First-principles data

With r²SCAN, we obtain for Ba12Pd6Sn (Im-3) a ratio of bulk to shear moduli (K/G) of 1.74, a vl of 2.45 km s⁻¹, a transverse elastic wave velocity vt of 1.40 km s⁻¹, a mean sound velocity vm of 1.56 km s⁻¹, a θ_Debye of 137 K and a minimum phonon thermal conductivity of 0.25 W m-1 K-1.
Calculations on Cu5SnGe (P4/mmm) with r²SCAN (remark: metallic, and in good metals electrons carry most of the heat) yield a ratio of bulk to shear moduli (K/G) of 3.23, a vl of 4.51 km s⁻¹, a transverse elastic wave velocity vt of 2.11 km s⁻¹, a mean sound velocity vm of 2.38 km s⁻¹, a θ_Debye of 291 K and a minimum phonon thermal conductivity of 0.82 W m-1 K-1.
Calculations on Nb3V8W (P3m1) with r²SCAN yield a formation energy of -0.06 eV atom⁻¹.
Calculations on NiPtF6 (R-3) with r2SCAN+U yield a depth of the other spin channel's band edge below the valence band maximum of 0.06 eV and an absolute difference between majority- and minority-spin CBM energies of 0.01 eV.
With r²SCAN, we obtain for BaZn2Si2O7 (Cmcm) an occupation n_2p per O atom of 5.3 and a mean energy of the filled oxygen 2p states measured from the valence band edge of -2.67 eV.
Calculations on TmNi4As2 (P42/mnm) with r²SCAN yield an absolute value of the nuclear quadrupole coupling constant of arsenic of 46.8 MHz and an As NQR frequency ν_NQR (highest line) of 25.1 MHz.
Calculations on Mn5Ir (Amm2) with r²SCAN yield an avg. Bader vol. (Mn) of 12.7 Å3 and an avg. Bader vol. (Ir) of 21.6 Å3.
With r2SCAN+rVV10, we obtain for Ca5Ge2Te2 (Cmce) a bulk modulus K of 46 GPa.
With r2SCAN+U+rVV10, we obtain for vanadium tetrafluoride (Cmmm) an effective DOS Nv (T = 300 K) of 1.9e+21 per cm³, an E(VB) − E(VB−1) in the spin channel of the valence-band maximum of 1.97 eV and an absolute energy difference between the majority- and minority-spin VBMs of 1.94 eV.
Calculations on VCrIrSi (F-43m) with r²SCAN yield a reflectance at a wavelength of 450 nm of 62 %, a reflectance at a wavelength of 550 nm of 61 %, a reflectance at a wavelength of 633 nm of 63 % and a reflectance at a wavelength of 650 nm of 62 %.
With HSE06, we obtain for Pr2WN4 (Fddd) (remark: 4f levels left out) a theoretical VBM–CBM gap of 2.15 eV.
With r²SCAN, we obtain for FeCoAl2 (Pmma) a maximum ρλ over the transport axes of 25.2 ×10⁻¹⁶ Ω m².
With r2SCAN+rVV10, we obtain for C17H17N3O2 (P-1) a distance to the convex hull of 280 meV per atom, a cohesive energy of the solid of 4.93 eV atom⁻¹ and a theoretical density of 1.41 g/cm³.
With r2SCAN+rVV10 shifted to the HSE06 gap, we obtain for Ag(NH3)Br (P21/m) a photon energy at which the direct absorption coefficient reaches 1 μm⁻¹ of 3.88 eV, a theoretical absorption onset relative to the band gap of 0.31 eV, a photon energy at which the direct absorption coefficient reaches 10 μm⁻¹ of 5.08 eV, an absorption coefficient at 589 nm from direct transitions of 0.00 per μm and an ideal solar cell efficiency η (thickness L = 0.5 μm, direct absorption) of 0.2 %.
With r2SCAN+rVV10 shifted to the HSE06 gap, we obtain for MgBeTe2 (P-4m2) a photon energy at which the direct absorption coefficient reaches 1 μm⁻¹ of 3.34 eV, a theoretical absorption onset relative to the band gap of 0.41 eV, a photon energy at which the direct absorption coefficient reaches 10 μm⁻¹ of 4.25 eV, an absorption coefficient at 589 nm from direct transitions of 0.00 per μm and an ideal solar cell efficiency η (thickness L = 0.5 μm, direct absorption) of 2.3 %.
Calculations on Ca2MnPd3Sb4 (P-4m2) with r²SCAN yield a formation energy of -0.71 eV atom⁻¹.